- AgTh<sub>2</sub> (I4/mcm, tetragonal): PET-MAD-S 1.6 (machine-learned potential) lowest optical phonon at the zone centre (negative if imaginary) 56.58 cm⁻¹
- ordered InP<sub>0.5</sub>Sb<sub>0.5</sub> (R-3m, rhombohedral): PBE lowest optical phonon at the zone centre (negative if imaginary) 69.42 cm⁻¹
- WGeSi (P4/nmm, tetragonal): PBEsol lowest optical phonon at the zone centre (negative if imaginary) 125.4 cm⁻¹
- PtIrGe<sub>2</sub> (Pmn2<sub>1</sub>, orthorhombic): MACE-MPA-0 (machine-learned potential) lowest optical phonon at the zone centre (negative if imaginary) 53.88 cm⁻¹
- In2SeS (Pmn21): PBEsol lowest optical phonon at the zone centre (negative if imaginary) 36.31 cm⁻¹
- GaIn<sub>2</sub>AsSb<sub>2</sub> (Imm2, orthorhombic): PBEsol lowest optical phonon at the zone centre (negative if imaginary) 40.84 cm⁻¹
- CuAgAs2S2 (Pmn21): SevenNet-l3i5 (machine-learned potential) lowest optical phonon at the zone centre (negative if imaginary) 27.38 cm⁻¹
- VTiO<sub>4</sub> (P-42<sub>1</sub>m, tetragonal): MACE-MPA-0 (machine-learned potential) lowest optical phonon at the zone centre (negative if imaginary) 18.40 cm⁻¹